According to r²SCAN+U, tetragonal Sr2MnTeO6 [I4/m] has a magnitude of m_s(Mn) with SOC of 4.18 Bohr magnetons.
According to r²SCAN+U, K3AgPu2O9 [P-3m1] has a volume of 15 Å^3/atom.
At the r²SCAN+rVV10 level, monoclinic Ba6AsS2Br3 [C2/m] shows a NN Ba–S separation of 3.15 Å, a NN Ba–As separation of 3.18 Å and a NN Ba–Br separation of 3.36 Å.
According to r²SCAN+rVV10, monoclinic silicon disulfide (SiS2) [P21/c] has a silicon 3p occupation number per atom of 2.2, a sulfur 3p occupation number per atom of 4.6 and an occupied S 3p band centre relative to the VBM of -2.37 eV.
At the DFT (r2SCAN) level, orthorhombic Zr5FeAu2 [Pbam] shows a formation enthalpy of -0.3 eV atom⁻¹.
At the DFT (r2SCAN) level, TaAlB4 [Immm] (remark: metallic, and in good metals electrons carry most of the heat) shows a Pugh ratio (K/G) of 1.37, a longitudinal sound velocity v_L of 7.93 km s⁻¹, a shear wave velocity of 4.82 km s⁻¹, an average speed of sound of 5.33 km s⁻¹, a Debye temperature θ_D of 767 K and a κ_L,min of 2.3 W m⁻¹ K⁻¹.
According to r²SCAN+U, V6O11 [P-1] has an average electron effective mass of 5.30 m0.
According to DFT (r2SCAN), VFeSi [Amm2] has an average Bader volume of V of 10.0 Å3, an average Bader volume of Fe of 12.1 Å3 and an average Bader volume of Si of 14.6 Å3.
According to DFT (r2SCAN), orthorhombic YMnSi2 [Pnma] has a formation enthalpy of -0.7 eV atom⁻¹.
According to r²SCAN+U, monoclinic ferrous pyrophosphate (Fe2P2O7) [P21/c] has an energy separation to the next valence band of the same spin of 0.00 eV.
At the r²SCAN+rVV10 level, Ba4SbAsO [Cmcm] shows an average electron effective mass of 0.28 m0.
According to r²SCAN+rVV10, monoclinic In2SnBi2 [C2/m] has an imaginary part of the interband dielectric function at 3 eV of 13 and an imaginary part of the interband dielectric function at 5 eV of 2.4.
At the r²SCAN shifted to the HSE06 gap level, orthorhombic NaAg3F6 [Amm2] shows an index of refraction along a at a wavelength of 589 nm of 1.50, a RI at 589 nm (along b) of 1.22 and a refractive index n_c at 589 nm of 1.27.
At the r²SCAN+U level, triclinic Cu3Mo2O8(OH)2 [P-1] shows a magnitude of the H quadrupole coupling constant of 0.270 MHz and a highest nuclear quadrupole resonance frequency of hydrogen of 0.203 MHz.
At the DFT (r2SCAN) level, IrPdZnIn [F-43m] shows a ħω_p of 6.28 eV, a square root of the mean-square Fermi velocity of 7.50 ×10⁵ m/s and a ρλ of 10.6 ×10⁻¹⁶ Ω m².
According to r²SCAN shifted to the HSE06 gap + spin-orbit coupling, monoclinic BiAsO3 [P21/c] has a principal index of refraction at λ = 589 nm with vibration direction 52° from c of 2.32, an index of refraction at 589 nm along a principal axis tilted 15° from a of 2.38 and a RI at 589 nm (along b) of 2.40.